Calculated properties

amorphous In-Zn oxide (In:Zn = 1:2), O atom (bonded to 1 In and 3 Zn; 2.74 Å from the defect) at an O vacancy holding one H (charge +1; as H on metal; the missing O was bonded to 2 In and 2 Zn; nearest metals Zn at 1.9 Å, In at 2.1 Å, In at 2.2 Å, Zn at 2.7 Å and Zn at 3.4 Å)
functional: LAK on r²SCAN geometries
remark: such values missed their lab check; a learned potential made the glass; includes a lasting rearrangement of the glass; the sign means little, as η is near 1
electric quadrupole coupling constant C_Q of the O-17 nucleus: 1.79 MHz

amorphous In-Ga-Zn-O (In:Ga:Zn = 3:1:1), O atom (bonded to 3 In; 1.88 Å from the defect) at interstitial H (charge +1; as a hydroxyl; nearest metals In at 2.4 Å, Zn at 2.5 Å, Zn at 2.6 Å, In at 2.6 Å and In at 2.6 Å)
functional: DFT (r2SCAN)
remark: such values missed their lab check; a learned potential made the glass
electric quadrupole coupling constant C_Q of the O-17 nucleus: 5.56 MHz
EFG asymmetry parameter η: 0.15

amorphous Ga-Zn mixed oxide with a molar Ga-to-Zn ratio of 2:1, O atom (bonded to 2 Ga and 1 Zn; 3.44 Å from the defect) at interstitial H (charge -1; as H on metal; nearest metals Ga at 1.6 Å, Ga at 2.7 Å, Zn at 2.8 Å, Zn at 3.0 Å and Ga at 3.0 Å)
functional: HSE06 on r²SCAN geometries
remark: such values missed their lab check; a learned potential made the glass; usually not the lowest form at this charge; includes a lasting rearrangement of the glass
electric quadrupole coupling constant C_Q of the O-17 nucleus: 5.79 MHz

amorphous Ga-Zn mixed oxide with a molar Ga-to-Zn ratio of 1:1, O atom (bonded to 1 Ga and 2 Zn at 1.86 to 2.04 Å), defect-free, melt-quenched sample 6
functional: HSE06 on r²SCAN geometries
remark: such values missed their lab check; a learned potential made the glass; the sign means little, as η is near 1
electric quadrupole coupling constant C_Q of the O-17 nucleus: -3.70 MHz

amorphous In-Ga-Zn oxide (In:Ga:Zn = 5:1:3), O atom (bonded to 3 In and 1 Zn at 2.00 to 2.42 Å), defect-free, quenched sample 6
functional: DFT (r2SCAN)
remark: such values missed their lab check; a learned potential made the glass
electric quadrupole coupling constant C_Q of the O-17 nucleus: 2.61 MHz
EFG asymmetry parameter η: 0.82

amorphous In-Ga mixed oxide with a molar In-to-Ga ratio of 1:2, O atom (bonded to 3 Ga; 3.34 Å from the defect) at interstitial H (charge -1; as a hydroxyl; nearest metals Ga at 2.5 Å, Ga at 2.6 Å, In at 2.9 Å, In at 3.1 Å and Ga at 3.3 Å)
functional: LAK on r²SCAN geometries
remark: such values missed their lab check; a learned potential made the glass; it may ionize in a larger cell; metals trap two of the electrons, and in HSE06 such forms are almost never as stable as charge +1
electric quadrupole coupling constant C_Q of the O-17 nucleus: 4.22 MHz

amorphous In-Ga-Zn-O (In:Ga:Zn = 10:1:1), O atom (bonded to 3 In at 2.09 to 2.12 Å), defect-free, melt-quenched sample 6
functional: HSE06 on r²SCAN geometries
remark: such values missed their lab check; a learned potential made the glass
electric quadrupole coupling constant C_Q of the O-17 nucleus: 5.26 MHz

amorphous In-Ga-Zn-O (In:Ga:Zn = 2:3:1), O atom (bonded to 1 In and 2 Ga; 3.86 Å from the defect) at interstitial H (charge +1; as a hydroxyl; nearest metals Zn at 2.3 Å, Zn at 2.4 Å, Ga at 2.4 Å, Ga at 2.5 Å and In at 3.0 Å)
functional: DFT (r2SCAN)
remark: such values missed their lab check; a learned potential made the glass
electric quadrupole coupling constant C_Q of the O-17 nucleus: 3.99 MHz
EFG asymmetry parameter η: 0.41

amorphous In-Ga-Zn-O (In:Ga:Zn = 1:3:2), O atom (bonded to 3 Ga; 3.05 Å from the defect) at an O vacancy with one H 2.2 Å away (charge -1; as H on metal; the missing O was bonded to 3 Ga; the metals nearest to the vacant site are Ga at 1.6 Å, Ga at 1.6 Å, Ga at 2.5 Å, Ga at 3.2 Å and Ga at 3.3 Å)
functional: DFT (r2SCAN)
remark: such values missed their lab check; a learned potential made the glass; metals trap two of the electrons, and in HSE06 such forms are almost never as stable as charge +1
electric quadrupole coupling constant C_Q of the O-17 nucleus: 5.53 MHz
EFG asymmetry parameter η: 0.35

amorphous Ga-Zn mixed oxide with a molar Ga-to-Zn ratio of 5:1, O atom (bonded to 2 Ga and 1 Zn; 3.17 Å from the defect) at an O vacancy (charge 0; the missing O was bonded to 2 Ga and 1 Zn; nearest metals Ga at 1.3 Å, Zn at 1.8 Å, Ga at 2.4 Å, Ga at 2.9 Å and Zn at 3.5 Å)
functional: DFT (r2SCAN)
remark: such values missed their lab check; a learned potential made the glass
electric quadrupole coupling constant C_Q of the O-17 nucleus: 4.86 MHz
EFG asymmetry parameter η: 0.35

amorphous Ga-Zn mixed oxide with a molar Ga-to-Zn ratio of 1:2, O atom (bonded to 1 Ga and 3 Zn at 1.89 to 2.09 Å) (the 2nd highest in coupling of 3 such), defect-free, melt-quenched sample 5
functional: HSE06 on r²SCAN geometries
remark: such values missed their lab check; a learned potential made the glass
electric quadrupole coupling constant C_Q of the O-17 nucleus: 2.34 MHz

amorphous In-Ga-Zn-O (In:Ga:Zn = 1:3:6), O atom (bonded to 1 Ga and 3 Zn at 1.86 to 2.09 Å), defect-free, melt-quenched sample 8
functional: HSE06 on r²SCAN geometries
remark: such values missed their lab check; a learned potential made the glass
electric quadrupole coupling constant C_Q of the O-17 nucleus: -3.12 MHz

amorphous In-Ga-Zn oxide (In:Ga:Zn = 1:2:1), O atom (bonded to 1 In and 2 Ga; 3.17 Å from the defect) at interstitial H (charge -1; as a hydroxyl; nearest metals Zn at 2.2 Å, Ga at 2.2 Å, In at 2.7 Å, Zn at 2.8 Å and Ga at 3.1 Å)
functional: HSE06 on r²SCAN geometries
remark: such values missed their lab check; a learned potential made the glass; metals trap two of the electrons, and in HSE06 such forms are almost never as stable as charge +1
electric quadrupole coupling constant C_Q of the O-17 nucleus: 6.09 MHz

amorphous In-Ga-Zn-O (In:Ga:Zn = 2:1:2), O atom (bonded to 1 In, 1 Ga and 2 Zn at 1.82 to 2.11 Å), defect-free, melt-quenched sample 5
functional: HSE06 on r²SCAN geometries
remark: such values missed their lab check; a learned potential made the glass
electric quadrupole coupling constant C_Q of the O-17 nucleus: -3.01 MHz

amorphous In-Ga-Zn-O (In:Ga:Zn = 3:2:1), O atom (bonded to 3 In and 1 Ga; 3.66 Å from the defect) at an O vacancy (charge +2; the missing O was bonded to 2 In, 1 Ga and 1 Zn; nearest metals In at 2.5 Å, Zn at 2.5 Å, In at 2.6 Å, Ga at 3.1 Å and Ga at 3.1 Å)
functional: HSE06 on r²SCAN geometries
remark: such values missed their lab check; a learned potential made the glass
electric quadrupole coupling constant C_Q of the O-17 nucleus: -2.06 MHz

amorphous In-Ga-Zn-O (In:Ga:Zn = 2:1:3), O atom (bonded to 4 Zn at 1.95 to 2.04 Å), defect-free, melt-quenched sample 4
functional: HSE06 on r²SCAN geometries
remark: such values missed their lab check; a learned potential made the glass
electric quadrupole coupling constant C_Q of the O-17 nucleus: 2.90 MHz